Simulation summary

formula & system & theory & remark & ¹⁷O quadrupole coupling constant (C_Q) [MHz] \\
\hline
glassy InGaZnO$_4$ & O atom (bonded to 1 In, 1 Ga and 2 Zn; 2.47 Å from the defect) at an O vacancy holding one H (charge -1; as H on metal; the missing O was bonded to 3 In and 1 Zn; nearest metals Zn at 1.7 Å, In at 2.0 Å, In at 2.3 Å, In at 2.3 Å and Zn at 3.0 Å) & HSE06 on r²SCAN geometries & such values missed their lab check; a learned potential made the glass; it may ionize in a larger cell; metals trap two of the electrons, and in HSE06 such forms are almost never as stable as charge +1 & 4.10 \\